Calculated properties

Calculations on cobalt silver germanide (CoAgGe<sub>2</sub>) (Pmn2<sub>1</sub>, #31) (at 1.5 gigapascals) with DFT (PBEsol) yield a mean atomic volume of 15 Å³ per atom.